Calculated properties

LDA on r2SCAN+rVV10 geometries run on a free-standing (111) film of 6 cation layers cut from polar orthorhombic (Pca21) HfO2, polar axis c, with 1 × (OH⁻ added on the positive face and H⁺ added on the negative face), doped with 1 Si for Hf per 45 Å² cell, dopants in the outermost cation layer at the polarization's positive face (remark: not checked against measurements; sensitive to the arrangement of H) finished: doping-induced shift of the vacuum level at the positive polar face relative to that at the negative polar face = -0.28 eV
r2SCAN ΔSCF on r2SCAN+rVV10 geometries run on uncovered (0001) face of cobalt, O atom (bonded to H and C, and to Co of the surface) of intact adsorbed BuOH, coverage 1.19 × 10¹⁴ cm⁻² (remark: its lab check passed, but had no case like this) finished: O 1s core-level binding energy (CLBE, Fermi-level reference, aligned to one measured peak) = 533.03 eV
DFT-HSE06 run on HfZrO4 (Pc), S on O's site, polar orthorhombic phase, Hf and Zr in alternate (001) planes, charge +1, spin 1/2, on the O site with 2 Hf and 1 Zr at a mean 2.11 Å, about C1 symmetry, nucleus: Zr with 6 O at 2.03 to 2.35 Å and 1 S at 2.50 Å, 2.5 Å from the atom with the most spin (remark: this charge is never the stable one; the isotropic part is numerically unsure by about 3 MHz; the isotropic part lacks core polarization) finished: ⁹¹Zr isotropic hyperfine coupling constant = 7.53 MHz
r2SCAN ΔSCF on r2SCAN+rVV10 geometries run on Pt(111) surface with a 1/4 ML (2×2) oxygen overlayer in fcc hollow sites, C atom (in C5H4N; bonded to H, N and C) of reacted pyridine (split into C5H4N (on O and Pt) and H (on Pt)), coverage 0.94 × 10¹⁴ cm⁻² (remark: its lab check passed, but had no case like this; other products may be lower) finished: C 1s core-level binding energy (CLBE, Fermi-level reference, aligned to one measured peak) = 284.66 eV
DFT-PBEsol run on rock-salt MgO with 2 Hf for Mg and 2 Mg vacancies in 16 formula units, lowest arrangement found, stress-free, space group C2/m, pseudocubic axes a ≤ b ≤ c, single domain at 0 K and fixed strain (remark: the same calculation in r2SCAN+rVV10 missed its lab check; r2SCAN+rVV10 misses the rise in permittivity seen in real (Be,Mg)O films) finished: avg. static dielectric constant κ = 13.1, static εr (E ∥ a) = 10.8, static permittivity in the b direction = 14.2, static relative permittivity along the c axis = 14.2
LAK on r2SCAN geometries run on amorphous In-Ga mixed oxide with a molar In-to-Ga ratio of 2:1, In atom (bonded to 5 O; 3.33 Å from the defect) at an O vacancy (charge +2; the missing O was bonded to 3 In; nearest metals In at 2.3 Å, In at 2.6 Å, Ga at 2.9 Å, In at 3.3 Å and Ga at 3.4 Å) (remark: such values missed their lab check, which had only other elements; a learned potential made the glass) finished: ¹¹⁵In NQCC (C_Q) = 241 MHz
DFT-PBEsol run on Ir (Fm-3m), solute Mo on the (111) surface, unreconstructed, with the B step (close-packed, with a triangular microfacet), on the vicinal (332) surface with terraces 12.5 Å wide, one Mo per 8.1 Å of step (remark: the same calculation in r2SCAN+rVV10 missed its lab check) finished: step-edge binding energy Eb (most favourable terrace site to most favourable step site, positive for attraction to the step) = 0.33 eV, step energy change Δβ per unit length (Mo moved from terrace to step) = -40 meV/Å, dilute-limit Boltzmann estimate of log10(best step site occupancy/best terrace site occupancy) at 25 °C = 5.6, dilute-limit Boltzmann estimate of log10(best step site occupancy/best terrace site occupancy) at 200 °C = 3.5, dilute-limit Boltzmann estimate of log10(best step site occupancy/best terrace site occupancy) at 400 °C = 2.5
rev-vdW-DF2 run on hydroxylated m-HfO2(-111) with 2.3 terminal and 2.3 bridging OH groups per nm², band of the rock of CH2 bonded to C and Si (mixed with the rock of CH3 bonded to C; rock of CH2 bonded to two C; the higher in wavenumber of 2 such; one mode per cell) at the reacting site after the step O-H* + Si(nPr)Cl3 → O-Si(nPr)Cl2* + HCl, 1.3 nm² supercell (remark: not checked against measurements; the product may have lower forms) finished: per-cell infrared absorption intensity for light polarized normal to the surface = 2.2 km/mol